First-principles data

With HSE06-D3(BJ) on r2SCAN+rVV10 geometries, we obtain for a bilayer of GaSe-type Ga2SeTe (Te-Ga-Ga-Se from the bottom) on SnSe2 in AbC CbbC stacking (registry given bottom first, anions in caps, strained to a shared lattice constant a) (remark: not checked against measurements; sensitive to the layer spacing, which this method didn't relax) an energy relative to AbC AccA stacking of 148.25 meV per unit cell.
With HSE06-D3(BJ) on r2SCAN+rVV10 geometries, we obtain for a bilayer of GaSe-type GaInS2 (S-Ga-In-S from the bottom) on SnSe2 in AbC BaaB stacking (sites lettered from the bottom, anions in capitals, strained to a common lattice) (remark: not checked against measurements; sensitive to the layer spacing, which this method didn't relax) an energy relative to AbC AccA stacking of -0.06 meV per unit cell.